Relaxed structures from a DFT study of Fe on Zr's site in HfZrO4 (P-1)

They can include metastable forms and reference structures, such as a clean host or a free molecule. Learned potentials proposed many of the starting structures, and made any amorphous part.

A periodic cell (FeHf12O48Zr11, charge +4, net moment 2 μB), relaxed in HSE06 with forces of up to 0.15 eV/Å left:
72
Lattice="-6.0065 5.1987 -5.2178 -6.0416 -5.2094 -5.2139 -3.3502 0.0228 10.493" pbc="T T T"
Fe -10.356 -0.085 -7.029
O -8.75 -0.873 -6.93
Hf -7.333 -2.454 -6.325
O -10.048 1.297 -5.79
O -11.012 -1.075 -5.539
O -6.289 -3.86 -5.056
O -6.229 1.322 -5.126
O -11.248 1.424 -5.017
O -8.275 -1.533 -4.551
O -8.103 3.47 -4.578
Hf -9.762 2.53 -3.921
Zr -12.071 -0.228 -3.663
Zr -6.851 -0.101 -3.664
O -8.538 1.008 -3.354
O -10.505 -1.345 -2.786
O -5.229 3.874 -2.769
O -5.36 -1.383 -2.688
O -5.762 1.341 -2.494
O -5.79 -4.084 -2.379
O -10.89 1.367 -2.415
O -7.742 -1.023 -1.984
O -7.712 4.183 -1.956
O -2.528 -1.012 -1.859
O -12.791 -0.92 -1.823
Zr -9.357 0.212 -1.504
Zr -4.169 0.192 -1.486
Zr -14.418 0.275 -1.463
Hf -6.48 -2.348 -1.081
Hf -6.494 2.807 -1.094
O -8.074 -3.587 -0.683
O -8.131 1.636 -0.716
O -2.988 1.666 -0.731
O -10.016 -1.273 -0.116
O -4.885 -1.241 -0.063
O -5.359 1.329 0.145
O -10.481 1.272 0.196
O -7.273 -1.611 0.703
O -12.334 -1.66 0.838
O -7.192 3.526 0.761
Hf -8.925 -2.795 1.112
Hf -3.845 2.33 1.121
Hf -8.898 2.385 1.12
Zr -11.135 -0.176 1.547
Zr -0.926 -0.204 1.491
Zr -6.065 -0.196 1.554
O -7.628 -4.174 1.928
O -7.727 0.935 1.917
O -2.53 1.01 1.871
O -12.9 0.881 2.092
O -9.492 3.895 2.538
O -9.707 -1.313 2.564
O -4.468 -1.274 2.571
O -10.011 -3.854 2.789
O -4.882 1.34 2.769
O -10.082 1.369 2.803
O -6.846 -0.98 3.388
Zr -8.47 0.22 3.76
Zr -3.313 0.239 3.762
Hf -10.483 2.936 4.135
Hf -5.587 -2.373 4.21
Hf -5.535 2.829 4.152
O -7.219 1.682 4.505
O -7.222 -3.561 4.634
O -9.195 -1.255 5.199
O -4.005 -1.269 5.152
O -9.074 4.011 5.156
O -4.419 1.291 5.381
O -6.351 -1.686 6.062
Hf -7.919 2.362 6.331
Hf -8.037 -2.78 6.413
Zr -5.102 -0.219 6.778
O -6.778 0.911 7.134

A periodic cell (FeHf12O48Zr11, charge -4, net moment 2 μB), relaxed in HSE06 with forces of up to 0.14 eV/Å left:
72
Lattice="-6.0065 5.1987 -5.2178 -6.0416 -5.2094 -5.2139 -3.3502 0.0228 10.493" pbc="T T T"
O -8.441 -0.934 -7.029
Fe -11.171 0.032 -6.584
Hf -7.358 -2.378 -6.301
Hf -7.404 2.814 -6.274
O -9.057 1.841 -5.995
O -10.838 -1.386 -5.17
O -6.226 -3.963 -5.142
O -6.258 1.25 -5.094
O -11.454 1.445 -4.956
O -8.054 3.501 -4.397
O -8.047 -1.787 -4.349
Hf -9.743 2.36 -4.173
Hf -9.823 -2.807 -4.081
Zr -12.021 -0.201 -3.744
Zr -6.906 -0.235 -3.658
Zr -6.81 5 -3.618
O -8.613 0.853 -3.375
O -5.372 3.689 -2.76
O -5.29 -1.327 -2.704
O -6.02 -3.716 -2.584
O -10.438 -1.351 -2.632
O -5.811 1.284 -2.459
O -10.912 1.329 -2.424
O -12.793 -0.874 -1.771
O -7.632 -0.872 -1.759
O -2.5 -0.833 -1.82
O -7.762 4.241 -1.819
Zr -14.499 0.227 -1.487
Zr -4.234 0.242 -1.497
Zr -9.371 0.225 -1.449
Hf -6.426 -2.391 -1.055
Hf -6.414 2.889 -1.004
O -8.199 -3.463 -0.78
O -8.178 1.718 -0.752
O -3.031 1.721 -0.777
O -10.049 -1.26 -0.051
O -4.893 -1.218 -0.099
O -10.504 1.294 0.162
O -5.357 1.259 0.154
O -12.362 -1.76 0.842
O -7.242 -1.681 0.831
O -7.227 3.442 0.872
Hf -8.947 -2.794 1.123
Hf -8.937 2.381 1.12
Zr -6.019 -0.218 1.543
Zr -11.307 -0.201 1.685
O -12.924 0.892 1.671
O -7.793 -4.327 1.816
O -2.64 0.831 1.816
O -7.746 0.881 1.844
O -4.488 -1.354 2.504
O -9.573 3.886 2.507
O -9.48 -1.353 2.557
O -10.091 -3.837 2.756
O -10.047 1.368 2.784
O -4.945 1.365 2.755
O -6.742 -0.84 3.466
Zr -8.489 0.224 3.733
Zr -3.335 0.225 3.696
Hf -5.57 -2.388 4.154
Hf -5.567 2.852 4.171
O -7.329 -3.398 4.375
O -7.287 1.73 4.434
O -4.018 -1.252 5.129
O -9.079 3.947 5.137
O -9.134 -1.234 5.172
O -4.479 1.288 5.369
O -6.325 -1.702 6.057
Hf -8.059 2.385 6.347
Hf -8.059 -2.812 6.361
Zr -5.135 -0.201 6.77
O -6.848 0.9 7.068

A periodic cell (FeHf12O48Zr11, charge +2, net moment 4 μB), relaxed in HSE06 with forces of up to 0.13 eV/Å left:
72
Lattice="-6.0065 5.1987 -5.2178 -6.0416 -5.2094 -5.2139 -3.3502 0.0228 10.493" pbc="T T T"
O -8.669 -0.855 -7.045
Fe -10.148 0.12 -6.987
Hf -7.355 -2.421 -6.272
Hf -7.338 2.791 -6.342
O -9.36 1.481 -6.07
O -10.937 -0.935 -5.454
O -6.266 1.268 -5.118
O -6.286 -3.913 -5.04
O -11.607 1.472 -4.868
O -8.136 3.437 -4.494
O -8.109 -1.693 -4.437
Hf -9.78 -2.82 -4.088
Hf -9.829 2.406 -4.063
Zr -6.935 -0.189 -3.698
Zr -12.066 -0.238 -3.621
O -8.628 0.926 -3.384
O -10.484 -1.36 -2.725
O -5.387 -1.346 -2.724
O -5.205 3.931 -2.724
O -5.79 1.406 -2.496
O -10.939 1.353 -2.427
O -5.689 -3.956 -2.336
O -7.653 4.27 -1.871
O -12.801 -0.916 -1.766
O -7.675 -0.871 -1.811
O -2.564 -0.949 -1.821
Zr -4.234 0.242 -1.512
Zr -9.34 0.256 -1.482
Zr -14.488 0.22 -1.437
Hf -6.489 -2.349 -1.09
Hf -6.406 2.884 -1.07
O -8.187 -3.491 -0.764
O -8.141 1.747 -0.763
O -3.034 1.737 -0.787
O -10.012 -1.263 -0.087
O -4.916 -1.216 -0.107
O -5.331 1.37 0.148
O -10.472 1.274 0.173
O -12.332 -1.711 0.837
O -7.209 -1.724 0.817
O -7.163 3.498 0.807
Hf -8.936 -2.829 1.131
Hf -8.896 2.396 1.112
Zr -11.103 -0.226 1.523
Zr -6.021 -0.185 1.547
Zr -0.902 -0.247 1.522
O -2.563 0.917 1.837
O -7.753 -4.301 1.904
O -12.902 0.831 1.915
O -7.744 0.887 1.857
O -4.451 -1.339 2.515
O -9.666 -1.353 2.562
O -9.572 3.837 2.561
O -10.061 -3.875 2.82
O -10.085 1.324 2.78
O -4.893 1.327 2.77
O -6.78 -0.905 3.431
Zr -3.335 0.221 3.74
Zr -8.467 0.23 3.755
Hf -5.592 -2.376 4.191
Hf -5.542 2.812 4.168
O -7.267 1.714 4.481
O -7.276 -3.524 4.559
O -4.012 -1.264 5.147
O -9.124 -1.266 5.161
O -9.163 3.933 5.158
O -4.453 1.278 5.394
O -6.328 -1.733 6.087
Hf -7.993 2.396 6.344
Hf -8.061 -2.763 6.394
Zr -5.129 -0.216 6.799
O -6.835 0.892 7.09

A periodic cell (FeHf12O48Zr11, charge +4, net moment 6 μB), relaxed in HSE06 with forces of up to 0.15 eV/Å left:
72
Lattice="-6.0065 5.1987 -5.2178 -6.0416 -5.2094 -5.2139 -3.3502 0.0228 10.493" pbc="T T T"
Fe -10.224 0.058 -7.067
O -8.72 -0.818 -7.001
Hf -7.335 -2.449 -6.248
O -9.333 1.442 -6.092
O -10.945 -0.852 -5.506
O -6.277 1.264 -5.131
O -6.287 -3.907 -5.025
O -11.6 1.492 -4.862
O -8.132 3.445 -4.5
O -8.102 -1.695 -4.409
Hf -9.75 -2.853 -4.068
Hf -9.844 2.462 -4.012
Zr -6.937 -0.167 -3.693
Zr -12.106 -0.221 -3.635
O -8.66 0.93 -3.409
O -10.481 -1.35 -2.744
O -5.411 -1.347 -2.71
O -5.177 3.947 -2.731
O -5.769 1.438 -2.505
O -10.962 1.365 -2.432
O -5.681 -3.971 -2.303
O -7.661 4.186 -1.871
O -2.569 -0.979 -1.817
O -12.782 -0.905 -1.759
O -7.675 -0.791 -1.761
Zr -9.454 0.142 -1.552
Zr -4.228 0.229 -1.512
Zr -14.467 0.236 -1.422
Hf -6.517 -2.337 -1.072
Hf -6.283 2.942 -1.074
O -8.195 -3.485 -0.767
O -8.086 1.734 -0.818
O -3.035 1.741 -0.778
O -10.034 -1.29 -0.098
O -4.901 -1.23 -0.092
O -10.415 1.261 0.137
O -5.335 1.38 0.142
O -7.211 -1.734 0.829
O -7.152 3.484 0.788
O -12.324 -1.722 0.867
Hf -8.949 -2.831 1.139
Hf -8.921 2.434 1.17
Zr -0.922 -0.257 1.513
Zr -11.099 -0.208 1.498
Zr -6.027 -0.182 1.547
O -7.763 0.88 1.782
O -7.768 -4.308 1.9
O -12.922 0.816 1.908
O -2.551 0.895 1.859
O -4.451 -1.321 2.549
O -9.701 -1.342 2.565
O -9.543 3.854 2.584
O -10.059 -3.875 2.833
O -4.88 1.326 2.772
O -10.086 1.35 2.763
O -6.786 -0.888 3.423
Zr -8.486 0.205 3.737
Zr -3.333 0.211 3.765
Hf -5.6 -2.368 4.196
Hf -5.561 2.782 4.167
Hf -10.62 2.852 4.164
O -7.286 1.71 4.461
O -7.275 -3.504 4.561
O -9.121 -1.261 5.162
O -3.979 -1.291 5.161
O -9.14 3.945 5.177
O -4.46 1.257 5.397
O -6.311 -1.743 6.093
Hf -7.973 2.365 6.326
Hf -8.059 -2.742 6.394
Zr -5.127 -0.216 6.809
O -6.831 0.869 7.09

A periodic cell (FeHf12O48Zr11, charge -4, net moment 4 μB), relaxed in HSE06 with forces of up to 0.13 eV/Å left:
72
Lattice="-6.0065 5.1987 -5.2178 -6.0416 -5.2094 -5.2139 -3.3502 0.0228 10.493" pbc="T T T"
O -8.426 -0.886 -6.988
Fe -10.188 0.205 -6.838
Hf -7.337 -2.384 -6.311
Hf -7.397 2.798 -6.282
O -9.085 1.761 -5.989
O -10.942 -1.278 -5.266
O -6.266 -3.964 -5.114
O -6.27 1.249 -5.094
O -11.467 1.346 -4.975
O -8.093 -1.764 -4.371
O -8.085 3.47 -4.38
Hf -9.867 -2.785 -4.127
Hf -9.811 2.348 -4.133
Zr -12.034 -0.202 -3.69
Zr -6.903 -0.248 -3.673
O -8.624 0.855 -3.379
O -10.455 -1.313 -2.683
O -5.309 -1.344 -2.693
O -5.354 3.797 -2.749
O -5.942 -3.811 -2.534
O -5.816 1.331 -2.475
O -10.935 1.314 -2.428
O -12.782 -0.856 -1.768
O -7.624 -0.87 -1.768
O -2.511 -0.849 -1.793
O -7.623 4.358 -1.771
Zr -14.507 0.227 -1.471
Zr -9.345 0.225 -1.455
Zr -4.248 0.229 -1.499
Hf -6.426 2.879 -1.076
Hf -6.454 -2.438 -1.038
O -8.191 -3.45 -0.756
O -8.158 1.756 -0.78
O -3.056 1.757 -0.817
O -10.023 -1.261 -0.079
O -4.88 -1.248 -0.083
O -10.476 1.293 0.144
O -5.364 1.272 0.104
O -12.388 -1.74 0.82
O -7.233 -1.701 0.841
O -7.216 3.495 0.834
Hf -8.942 -2.796 1.117
Hf -8.927 2.397 1.124
Zr -11.134 -0.25 1.649
Zr -5.991 -0.218 1.585
Zr -0.872 -0.207 1.576
O -7.786 -4.334 1.841
O -2.677 0.849 1.775
O -12.914 0.857 1.78
O -7.777 0.865 1.821
O -4.419 -1.412 2.543
O -9.568 3.887 2.529
O -9.394 -1.385 2.62
O -5.055 1.426 2.671
O -10.087 -3.867 2.775
O -10.065 1.415 2.776
O -6.694 -0.817 3.494
Zr -8.505 0.229 3.719
Zr -3.414 0.257 3.664
Hf -5.567 -2.386 4.185
Hf -5.566 2.836 4.172
O -7.326 -3.428 4.433
O -7.296 1.75 4.439
O -9.136 3.946 5.144
O -9.137 -1.253 5.202
O -4.02 -1.254 5.161
O -4.511 1.291 5.369
O -6.318 -1.735 6.096
Hf -8.033 2.408 6.338
Hf -8.048 -2.85 6.402
Zr -5.139 -0.203 6.77
O -6.87 0.878 7.067

A periodic cell (FeHf12O48Zr11, charge +3, net moment 5 μB), relaxed in HSE06 with forces of up to 0.23 eV/Å left:
72
Lattice="-6.0065 5.1987 -5.2178 -6.0416 -5.2094 -5.2139 -3.3502 0.0228 10.493" pbc="T T T"
Fe -10.242 0.017 -7.072
O -8.735 -0.838 -7.012
Hf -7.327 -2.448 -6.26
O -9.336 1.43 -6.105
O -10.975 -0.889 -5.524
O -6.254 1.272 -5.137
O -6.278 -3.899 -5.036
O -11.579 1.482 -4.853
O -8.106 -1.688 -4.452
O -8.114 3.451 -4.506
Hf -9.763 -2.832 -4.087
Hf -9.824 2.464 -4.015
Zr -6.925 -0.188 -3.71
Zr -12.065 -0.23 -3.637
O -8.632 0.929 -3.442
O -10.47 -1.347 -2.758
O -5.382 -1.359 -2.72
O -5.191 3.926 -2.745
O -5.775 1.408 -2.507
O -10.923 1.377 -2.429
O -5.675 -3.974 -2.3
O -7.64 4.269 -1.884
O -2.553 -0.979 -1.824
O -12.769 -0.897 -1.759
O -7.667 -0.854 -1.828
Zr -9.348 0.247 -1.502
Zr -4.22 0.23 -1.516
Zr -14.45 0.236 -1.44
Hf -6.499 -2.338 -1.082
Hf -6.429 2.856 -1.068
O -8.179 -3.479 -0.757
O -8.148 1.744 -0.778
O -3.019 1.728 -0.793
O -10.005 -1.256 -0.096
O -4.884 -1.243 -0.101
O -5.319 1.361 0.143
O -10.469 1.275 0.164
O -7.209 -1.7 0.81
O -7.145 3.485 0.809
O -12.308 -1.723 0.862
Hf -8.932 -2.819 1.135
Hf -8.892 2.395 1.108
Zr -11.1 -0.206 1.506
Zr -0.916 -0.242 1.508
Zr -6.02 -0.175 1.552
O -2.548 0.925 1.843
O -7.734 -4.289 1.895
O -12.936 0.79 1.893
O -7.74 0.888 1.852
O -4.437 -1.308 2.537
O -9.692 -1.344 2.57
O -9.53 3.851 2.561
O -10.042 -3.88 2.82
O -10.082 1.34 2.768
O -4.874 1.336 2.773
O -6.772 -0.896 3.428
Zr -8.462 0.224 3.744
Zr -3.324 0.231 3.755
Hf -10.595 2.858 4.144
Hf -5.581 -2.365 4.194
Hf -5.525 2.813 4.161
O -7.269 -3.497 4.546
O -7.256 1.718 4.47
O -9.112 -1.261 5.162
O -3.995 -1.256 5.154
O -9.125 3.95 5.161
O -4.444 1.284 5.4
O -6.307 -1.741 6.093
Hf -7.958 2.366 6.326
Hf -8.041 -2.749 6.387
Zr -5.105 -0.219 6.8
O -6.822 0.869 7.087

A periodic cell (FeHf12O48Zr11, charge +4, net moment 2 μB), relaxed in DD-RSH-CAM with forces of up to 0.23 eV/Å left:
72
Lattice="-6.0065 5.1987 -5.2178 -6.0416 -5.2094 -5.2139 -3.3502 0.0228 10.493" pbc="T T T"
O -8.56 -0.876 -7.089
Fe -10.268 -0.102 -6.922
Hf -7.382 -2.389 -6.311
O -10.167 1.464 -5.716
O -10.938 -1.147 -5.356
O -6.282 -3.917 -5.133
O -6.268 1.295 -5.096
O -11.403 1.466 -4.975
O -8.111 3.426 -4.554
O -8.089 -1.676 -4.418
Hf -9.76 -2.795 -4.11
Hf -9.774 2.501 -3.914
Zr -12.082 -0.267 -3.652
Zr -6.932 -0.155 -3.672
O -8.599 0.958 -3.3
O -5.294 3.85 -2.761
O -10.48 -1.333 -2.704
O -5.389 -1.341 -2.728
O -5.775 -3.95 -2.56
O -5.751 1.35 -2.465
O -10.911 1.365 -2.404
O -7.69 4.169 -1.9
O -2.554 -1.009 -1.84
O -12.811 -0.93 -1.836
O -7.671 -0.889 -1.732
Zr -9.451 0.107 -1.513
Zr -4.205 0.209 -1.486
Zr -14.455 0.286 -1.467
Hf -6.42 -2.401 -1.178
Hf -6.324 2.888 -1.089
O -8.079 1.666 -0.753
O -3.026 1.716 -0.769
O -8.109 -3.55 -0.731
O -10.032 -1.346 -0.08
O -4.972 -1.199 -0.054
O -5.331 1.368 0.149
O -10.403 1.225 0.167
O -7.291 -1.654 0.774
O -12.374 -1.643 0.816
O -7.222 3.526 0.761
Hf -9.021 -2.906 1.118
Hf -8.939 2.435 1.172
Zr -11.067 -0.264 1.544
Zr -0.9 -0.203 1.499
Zr -5.942 -0.069 1.581
O -7.732 0.887 1.774
O -2.579 0.894 1.85
O -7.645 -4.181 1.895
O -12.73 1.133 2.063
O -9.595 -1.351 2.512
O -4.459 -1.277 2.572
O -9.531 3.901 2.551
O -10.043 -3.866 2.759
O -10.034 1.374 2.794
O -4.882 1.358 2.761
O -6.788 -0.921 3.373
Zr -8.452 0.197 3.733
Zr -3.294 0.212 3.746
Hf -5.602 -2.383 4.202
Hf -5.598 2.801 4.167
Hf -10.507 2.923 4.164
O -7.279 1.695 4.476
O -7.247 -3.542 4.579
O -9.14 -1.236 5.136
O -9.096 3.989 5.144
O -4 -1.318 5.153
O -4.463 1.227 5.363
O -6.352 -1.725 6.059
Hf -8.134 -2.728 6.324
Hf -7.99 2.362 6.363
Zr -5.165 -0.242 6.796
O -6.807 0.902 7.116

A periodic cell (FeHf12O48Zr11, charge +3, net moment 1 μB), relaxed in DD-RSH-CAM with forces of up to 0.17 eV/Å left:
72
Lattice="-6.0065 5.1987 -5.2178 -6.0416 -5.2094 -5.2139 -3.3502 0.0228 10.493" pbc="T T T"
O -8.826 -0.975 -7.017
Fe -10.488 -0.003 -7.049
Hf -7.279 -2.491 -6.246
O -10.038 1.32 -5.785
O -11.077 -1.034 -5.549
O -6.246 -3.899 -5.056
O -6.242 1.287 -5.118
O -11.251 1.451 -5.018
O -8.101 3.445 -4.574
O -8.145 -1.626 -4.533
Hf -9.772 -2.823 -4.112
Hf -9.768 2.514 -3.928
Zr -12.046 -0.246 -3.688
Zr -6.925 -0.202 -3.696
O -8.562 0.984 -3.354
O -10.474 -1.327 -2.79
O -5.288 3.863 -2.805
O -5.376 -1.393 -2.697
O -5.75 1.334 -2.484
O -5.847 -4.04 -2.386
O -10.891 1.385 -2.417
O -2.527 -0.996 -1.855
O -7.7 -0.931 -1.873
O -7.716 4.199 -1.938
O -12.76 -0.924 -1.824
Zr -9.351 0.232 -1.5
Zr -4.192 0.213 -1.495
Zr -14.391 0.251 -1.473
Hf -6.482 -2.329 -1.068
Hf -6.47 2.81 -1.099
O -2.966 1.668 -0.761
O -8.113 -3.536 -0.697
O -8.146 1.675 -0.723
O -10.037 -1.258 -0.1
O -4.899 -1.208 -0.07
O -10.475 1.277 0.189
O -5.313 1.364 0.152
O -7.242 -1.637 0.766
O -7.198 3.518 0.772
O -12.342 -1.669 0.889
Hf -8.913 -2.797 1.13
Hf -8.888 2.398 1.107
Zr -11.131 -0.165 1.517
Zr -0.931 -0.229 1.496
Zr -6.043 -0.163 1.55
O -7.629 -4.216 1.9
O -7.74 0.928 1.908
O -2.555 0.948 1.862
O -12.928 0.875 2.083
O -9.505 3.878 2.533
O -9.735 -1.315 2.574
O -4.472 -1.268 2.556
O -9.971 -3.874 2.799
O -10.102 1.349 2.812
O -4.867 1.361 2.787
O -6.814 -0.929 3.404
Zr -8.464 0.221 3.762
Zr -3.316 0.243 3.756
Hf -10.5 2.93 4.133
Hf -5.589 -2.358 4.2
Hf -5.537 2.812 4.167
O -7.242 1.703 4.509
O -7.223 -3.546 4.603
O -4.015 -1.255 5.146
O -9.084 3.987 5.127
O -9.112 -1.268 5.172
O -4.421 1.298 5.4
O -6.326 -1.706 6.071
Hf -8.021 -2.779 6.414
Hf -7.965 2.35 6.356
Zr -5.107 -0.213 6.788
O -6.784 0.901 7.122

A periodic cell (FeHf12O48Zr11, charge +3, net moment 3 μB), relaxed in DD-RSH-CAM with forces of up to 0.19 eV/Å left:
72
Lattice="-6.0065 5.1987 -5.2178 -6.0416 -5.2094 -5.2139 -3.3502 0.0228 10.493" pbc="T T T"
O -8.709 -1.03 -7.145
Fe -10.474 -0.079 -6.936
Hf -7.295 -2.508 -6.281
O -10.088 1.405 -5.718
O -11.005 -1.186 -5.388
O -6.266 -3.908 -5.106
O -6.243 1.291 -5.11
O -11.338 1.439 -4.994
O -8.149 -1.613 -4.563
O -8.111 3.442 -4.568
Hf -9.804 -2.788 -4.136
Hf -9.783 2.513 -3.925
Zr -12.039 -0.28 -3.654
Zr -6.944 -0.188 -3.695
O -8.572 0.987 -3.351
O -5.375 3.821 -2.779
O -10.466 -1.329 -2.733
O -5.369 -1.347 -2.714
O -5.79 -3.96 -2.532
O -5.756 1.321 -2.474
O -10.889 1.384 -2.405
O -2.532 -1.001 -1.856
O -7.704 -0.941 -1.885
O -7.717 4.231 -1.911
O -12.77 -0.942 -1.809
Zr -14.402 0.244 -1.472
Zr -9.349 0.232 -1.5
Zr -4.203 0.206 -1.495
Hf -6.465 -2.334 -1.105
Hf -6.478 2.8 -1.084
O -2.987 1.677 -0.776
O -8.091 -3.548 -0.717
O -8.136 1.672 -0.722
O -10.02 -1.276 -0.09
O -4.908 -1.217 -0.08
O -5.33 1.332 0.149
O -10.452 1.268 0.175
O -7.24 -1.635 0.746
O -7.227 3.527 0.778
O -12.373 -1.601 0.923
Hf -8.867 -2.83 1.118
Hf -8.9 2.411 1.101
Zr -11.007 -0.223 1.499
Zr -6.049 -0.168 1.538
Zr -0.944 -0.205 1.503
O -2.58 0.951 1.847
O -7.619 -4.231 1.911
O -7.762 0.929 1.912
O -12.725 1.044 2.081
O -9.513 3.869 2.539
O -9.626 -1.346 2.56
O -4.49 -1.258 2.555
O -9.983 -3.893 2.775
O -10.141 1.323 2.825
O -4.897 1.379 2.776
O -6.812 -0.922 3.417
Zr -3.33 0.253 3.737
Zr -8.444 0.231 3.768
Hf -10.508 2.93 4.144
Hf -5.596 -2.364 4.206
Hf -5.533 2.8 4.175
O -7.24 1.716 4.527
O -7.24 -3.547 4.604
O -4.029 -1.256 5.146
O -9.089 3.988 5.133
O -9.127 -1.266 5.169
O -4.416 1.299 5.389
O -6.342 -1.706 6.073
Hf -8.091 -2.712 6.361
Hf -7.992 2.36 6.378
Zr -5.117 -0.211 6.788
O -6.784 0.916 7.119

A periodic cell (FeHf12O48Zr11, charge +2, net moment 4 μB), relaxed in DD-RSH-CAM with forces of up to 0.19 eV/Å left:
72
Lattice="-6.0065 5.1987 -5.2178 -6.0416 -5.2094 -5.2139 -3.3502 0.0228 10.493" pbc="T T T"
O -8.574 -0.908 -7.111
Fe -10.303 -0.169 -6.914
Hf -7.374 -2.39 -6.318
O -10.094 1.372 -5.705
O -10.972 -1.22 -5.371
O -6.273 -3.908 -5.128
O -6.24 1.307 -5.112
O -11.346 1.426 -4.993
O -8.096 3.43 -4.562
O -8.121 -1.68 -4.465
Hf -9.806 -2.807 -4.122
Hf -9.773 2.504 -3.933
Zr -12.049 -0.283 -3.654
Zr -6.941 -0.191 -3.698
O -8.579 0.967 -3.354
O -5.33 3.812 -2.774
O -10.471 -1.332 -2.72
O -5.372 -1.348 -2.724
O -5.728 -3.974 -2.557
O -5.761 1.317 -2.479
O -10.887 1.379 -2.401
O -2.522 -0.98 -1.854
O -7.68 4.239 -1.9
O -12.793 -0.926 -1.83
O -7.676 -0.912 -1.848
Zr -9.35 0.227 -1.48
Zr -4.199 0.214 -1.497
Zr -14.439 0.287 -1.483
Hf -6.442 -2.343 -1.114
Hf -6.46 2.801 -1.083
O -3.013 1.698 -0.777
O -8.088 -3.535 -0.748
O -8.152 1.69 -0.732
O -10.016 -1.281 -0.093
O -4.881 -1.237 -0.09
O -5.338 1.305 0.145
O -10.469 1.262 0.196
O -7.213 -1.657 0.742
O -12.374 -1.621 0.806
O -7.22 3.524 0.774
Hf -8.876 -2.812 1.099
Hf -8.904 2.399 1.112
Zr -6.037 -0.179 1.534
Zr -0.891 -0.191 1.507
Zr -11.066 -0.262 1.552
O -2.568 0.916 1.836
O -7.638 -4.232 1.888
O -7.722 0.93 1.886
O -12.731 1.155 2.08
O -9.577 -1.323 2.517
O -9.516 3.903 2.53
O -4.471 -1.27 2.556
O -10.006 -3.84 2.763
O -10.053 1.382 2.799
O -4.875 1.367 2.763
O -6.794 -0.918 3.408
Zr -8.444 0.236 3.748
Zr -3.312 0.244 3.728
Hf -10.497 2.94 4.141
Hf -5.59 -2.364 4.208
Hf -5.543 2.823 4.162
O -7.238 1.703 4.504
O -7.243 -3.527 4.575
O -4.018 -1.259 5.145
O -9.148 -1.237 5.144
O -9.083 3.998 5.128
O -4.409 1.293 5.371
O -6.346 -1.687 6.064
Hf -8.114 -2.73 6.347
Hf -7.98 2.369 6.361
Zr -5.113 -0.199 6.778
O -6.782 0.926 7.116

A periodic cell (FeHf12O48Zr11, charge -1, net moment 5 μB), relaxed in DD-RSH-CAM with forces of up to 0.11 eV/Å left:
72
Lattice="-6.0065 5.1987 -5.2178 -6.0416 -5.2094 -5.2139 -3.3502 0.0228 10.493" pbc="T T T"
O -8.566 -0.904 -7.043
Fe -10.152 0.216 -6.783
Hf -7.381 -2.373 -6.307
Hf -7.396 2.788 -6.295
O -9.096 1.671 -5.98
O -10.924 -1.212 -5.349
O -6.254 -3.94 -5.078
O -6.243 1.261 -5.08
O -11.438 1.345 -4.988
O -8.115 -1.714 -4.423
O -8.116 3.493 -4.438
Hf -9.834 -2.793 -4.119
Hf -9.817 2.361 -4.119
Zr -12.04 -0.192 -3.695
Zr -6.922 -0.236 -3.677
O -8.605 0.896 -3.353
O -5.373 3.818 -2.756
O -5.35 -1.361 -2.722
O -10.493 -1.334 -2.713
O -5.799 -3.896 -2.45
O -5.791 1.325 -2.46
O -10.909 1.339 -2.418
O -12.81 -0.896 -1.799
O -7.66 -0.917 -1.807
O -2.545 -0.908 -1.836
O -7.671 4.304 -1.818
Zr -14.501 0.225 -1.467
Zr -9.334 0.229 -1.473
Zr -4.234 0.225 -1.502
Hf -6.443 -2.433 -1.061
Hf -6.424 2.866 -1.077
O -3.034 1.708 -0.771
O -8.187 -3.499 -0.742
O -8.144 1.715 -0.74
O -10.052 -1.264 -0.093
O -4.917 -1.249 -0.109
O -10.468 1.286 0.185
O -5.347 1.295 0.151
O -12.373 -1.694 0.82
O -7.251 -1.678 0.805
O -7.208 3.529 0.793
Hf -8.938 -2.805 1.125
Hf -8.905 2.403 1.123
Zr -6.038 -0.218 1.54
Zr -0.884 -0.215 1.542
Zr -11.184 -0.208 1.585
O -2.6 0.916 1.849
O -7.753 -4.284 1.881
O -12.846 0.914 1.909
O -7.722 0.92 1.876
O -9.602 -1.33 2.53
O -4.482 -1.336 2.504
O -9.592 3.874 2.518
O -10.062 -3.845 2.793
O -10.031 1.355 2.798
O -4.911 1.36 2.765
O -6.786 -0.896 3.427
Zr -3.343 0.238 3.718
Zr -8.474 0.237 3.757
Hf -5.588 -2.38 4.175
Hf -5.575 2.84 4.16
O -7.284 -3.502 4.504
O -7.274 1.716 4.486
O -9.156 -1.253 5.15
O -4.028 -1.256 5.121
O -9.149 3.942 5.133
O -4.464 1.286 5.384
O -6.341 -1.694 6.047
Hf -8.043 -2.831 6.395
Hf -8.039 2.405 6.363
Zr -5.147 -0.208 6.78
O -6.837 0.92 7.103
